Computed values

Compound & Symmetry & System & Method & low-frequency dielectric constant \\
\hline
zinc-blende BeSe & F-43m & at 20 GPa & r²SCAN & 6.8 \\
BaSrO$_{4}$ & Amm2, #38 & - & r²SCAN & 7.5 \\
BeCd$_{3}$S$_{4}$ & P-43m, #215 & - & r2SCAN+D3(BJ)-ATM & 8.9 \\
FrAgCu$_{2}$Se$_{2}$ & C2/m, #12 & +2% biaxial strain in the (010) plane & r2SCAN+D3(BJ) & 6.6 \\
AgBiO$_{2}$ & P2$_{1}$/m, #11 & - & GGA-PBEsol & 22.9 \\
ScLiSe2 & R3m & - & r²SCAN & 14.1 \\
Ag$_{2}$PbCdCl$_{6}$ & R3, #146 & - & r²SCAN & 12.3 \\
BeZn$_{3}$Se$_{2}$Te$_{2}$ & Pmm2, #25 & at 1.5 GPa & r²SCAN & 9.5 \\